Task: estimate the ωB97X-D3(BJ) result for the SiH₂I₂ + In(CH₃)₃ → SiHI₂CH₃ + InH(CH₃)₂ TS (ligand exchange, gas phase) (singlet reaction channel).
Answer: length of the forming In–H bond 2.01 Å and forming-bond In-H Mayer BO 0.24